Calculations on Suzuki phase Li₆MgF₈ (-1% biaxial strain parallel to (110)) with PBEsol yield an energy relative to the unstrained cell of 0.787 meV/atom and a mean in-plane stress, positive in tension of -1.363 GPa. Calculations on Zn₂SeTe (R3m) (-3% biaxial (0001) strain at constant perpendicular cell length) with Stillinger-Weber (force field) yield an energy relative to the unstrained cell of 33.82 meV/atom and a mean in-plane stress, positive in tension of -7.871 GPa. Calculations on hcp La (P6₃/mmc) (+2.4% [11-20] uniaxial strain) with LDA (remark: doubtful) yield an energy relative to the unstrained cell of 2.638 meV/atom. Calculations on HgZnS₂ (P3m1) (-3.6% biaxial strain parallel to (0001)) with Stillinger-Weber (force field) yield an energy relative to the unstrained cell of 22.14 meV/atom and a mean in-plane stress, positive in tension of -3.953 GPa. With PBE, we obtain for Mg₂Cd₂SSeTe₂ (Pmm2) (-0.5% biaxial strain parallel to (001)) an energy relative to the unstrained cell of 0.241 meV/atom and a mean in-plane stress, positive in tension of -0.212 GPa. Calculations on CoPd₃GeSi₃ (Pm) (+2% biaxial strain parallel to (001)) with PET-MAD-S 1.6 (machine-learned potential) yield an energy relative to the unstrained cell of 7.774 meV/atom and a mean in-plane stress, positive in tension of 4.220 GPa. Calculations on Al₂NP (P3m1) (-2.25% biaxial (10-10) strain at constant perpendicular cell length) with optB86b-vdW yield an energy relative to the unstrained cell of 14.68 meV/atom and a mean in-plane stress, positive in tension of -7.148 GPa. With PBEsol, we obtain for FeCoB₂ (Pmc2₁) (-2.4% biaxial strain parallel to (001)) (remark: doubtful) an energy relative to the unstrained cell of 13.52 meV/atom. With rVV10, we obtain for Pb₂SnI₆ (P-3m1) (-1.5% biaxial strain parallel to (0001)) an energy relative to the unstrained cell of 1.757 meV/atom and a mean in-plane stress, positive in tension of -0.445 GPa. Calculations on alpha2-Ti₃Ga (uniaxial strain ∥ [11-20]: +1.5%, transverse dimensions constant) with PBEsol yield an energy relative to the unstrained cell of 1.902 meV/atom and a uniaxial stress, positive in tension of 2.685 GPa. Calculations on NbSe₂Br₂ (C2/m) (+1.2% biaxial strain parallel to (001)) with PBE+D3(BJ) yield an energy relative to the unstrained cell of 2.353 meV/atom and a mean in-plane stress, positive in tension of 1.224 GPa. Calculations on Pb₂SiSe₄ (P2₁/c) (+1.5% biaxial (001) strain at constant perpendicular cell length) with GFN1-xTB (tight binding) yield an energy relative to the unstrained cell of 2.455 meV/atom and a mean in-plane stress, positive in tension of 0.972 GPa. With MACE-MPA-0 (machine-learned potential), we obtain for Sc₄Ir₇Co (C2/m) (+0.8% [001] uniaxial strain) an energy relative to the unstrained cell of 0.703 meV/atom and a uniaxial stress, positive in tension of 1.718 GPa. With optB88-vdW, we obtain for W₂SeTe₃ (P3m1) (+3.6% biaxial strain parallel to (0001)) an energy relative to the unstrained cell of 31.40 meV/atom and a mean in-plane stress, positive in tension of 5.168 GPa. With SevenNet-0+D3(BJ) (machine-learned potential), we obtain for GeSi₅N₈ (Pm) (-2.4% biaxial strain parallel to (010)) an energy relative to the unstrained cell of 19.82 meV/atom and a mean in-plane stress, positive in tension of -12.50 GPa. With GFN1-xTB (tight binding), we obtain for wurtzite BeTe (-3.6% biaxial (0001) strain at constant perpendicular cell length) an energy relative to the unstrained cell of 42.33 meV/atom and a mean in-plane stress, positive in tension of -9.490 GPa. Calculations on BaCaMn₂Bi₄ (P4mm) (+1% biaxial strain parallel to (100)) with SevenNet-l3i5 (machine-learned potential) (remark: not the ground state) yield an energy relative to the unstrained cell of 0.907 meV/atom and a mean in-plane stress, positive in tension of 0.467 GPa. With PBEsol, we obtain for Mg₄SSe₃ (Pm) (uniaxial strain ∥ [001]: -3.6%, transverse dimensions constant) an energy relative to the unstrained cell of 7.656 meV/atom and a uniaxial stress, positive in tension of -2.676 GPa. With MACE-MPA-0 (machine-learned potential), we obtain for Ag₃Cu₃Sn₂ (Pmm2) (-1% biaxial strain parallel to (001)) an energy relative to the unstrained cell of 0.900 meV/atom and a mean in-plane stress, positive in tension of -0.835 GPa. With PBEsol, we obtain for CdZn₅O₆ (Cm) (-0.8% [001] uniaxial strain) an energy relative to the unstrained cell of 0.246 meV/atom and a uniaxial stress, positive in tension of -0.702 GPa. Calculations on Ge3Si5 (P3m1) (-1.5% biaxial strain in the (0001) plane) with PBEsol yield an energy relative to the unstrained cell of 6.471 meV/atom and a mean in-plane stress, positive in tension of -3.328 GPa. With MACE-MPA-0 (machine-learned potential), we obtain for Nb3Ru2Al7 (Fmmm) (-1.5% biaxial strain in the (100) plane, other dimensions held) an energy relative to the unstrained cell of 8.274 meV/atom and a mean in-plane stress, positive in tension of -5.707 GPa. Calculations on SnZnSi₂O₆ (C2/c) (+2.25% biaxial strain parallel to (100)) with CHGNet 0.3.0 (machine-learned potential) yield an energy relative to the unstrained cell of 3.403 meV/atom and a mean in-plane stress, positive in tension of 1.704 GPa. Calculations on Mo2S2SeTe (P3m1) (-3% biaxial strain in the (0001) plane) with LDA yield an energy relative to the unstrained cell of 28.41 meV/atom and a mean in-plane stress, positive in tension of -8.237 GPa. With PET-MAD-S 1.6+D3(BJ) (machine-learned potential), we obtain for β-GaSe (P63/mmc) (+0.8% biaxial strain in the (0001) plane) an energy relative to the unstrained cell of 1.161 meV/atom and a mean in-plane stress, positive in tension of 0.935 GPa. With revPBE, we obtain for PtNi₃Al₄ (P4/mmm) (+2.4% biaxial strain parallel to (001)) (remark: doubtful: it includes the strain energy of another functional's geometry) an energy relative to the unstrained cell of 1.163 meV/atom. Calculations on Ag₄PdNiSn₂ (Pm) (+1% biaxial strain parallel to (001)) with SevenNet-0 (machine-learned potential) yield an energy relative to the unstrained cell of 0.498 meV/atom and a mean in-plane stress, positive in tension of 0.457 GPa. Calculations on VW₂N₃ (R32) (-2.4% biaxial strain parallel to (0001)) with PET-OMat-S (machine-learned potential) yield an energy relative to the unstrained cell of 26.26 meV/atom and a mean in-plane stress, positive in tension of -18.56 GPa. With CHGNet 0.3.0 (machine-learned potential), we obtain for YB6 (Pm-3m) (+2.25% biaxial strain in the (111) plane) an energy relative to the unstrained cell of 0.407 meV/atom and a mean in-plane stress, positive in tension of 1.711 GPa. With PET-OMAD-S (machine-learned potential), we obtain for SnGe (P63mc) (+1.2% biaxial strain in the (11-20) plane) an energy relative to the unstrained cell of 2.286 meV/atom and a mean in-plane stress, positive in tension of 1.090 GPa. With PET-MAD-S 1.6 (machine-learned potential), we obtain for HfZrO4 (P-4m2) (-2.25% biaxial strain in the (001) plane) an energy relative to the unstrained cell of 21.55 meV/atom and a mean in-plane stress, positive in tension of -14.12 GPa. With PBEsol, we obtain for InAsO₄ (P3₁21) (+2.4% biaxial strain parallel to (0001)) an energy relative to the unstrained cell of 0.765 meV/atom and a mean in-plane stress, positive in tension of 0.790 GPa.